{"formula": "K on W's site in amorphous WSi2", "case": "mean over sites", "xc": "r2SCAN meta-GGA", "remark": "not checked against measurements; a learned potential made the glass; some hops differ from the host atom's; only 2 sites gave a value; sites were chosen for an easy hop of the host's atom", "binding energy of the solute–V_W pair at neighbouring sites (positive = bound) [eV]": 2.56}